Calculated properties

## gas-phase electron-impact dissociative ionization Ni(PF3)3 + e⁻ → PF3⁺ + Ni(PF3)2 + 2e⁻
ωB97M-V//ωB97X-D3(BJ) results
remark: not checked against measurements
thermochemical threshold at 0 K: 12.86 eV

## gas-phase dissociative electron attachment e⁻ + Ta(O)Me → TaMe + O⁻
CCSD(T)//ωB97X-D3(BJ) results
remark: not checked against measurements
thermochemical threshold at 0 K: 6.63 eV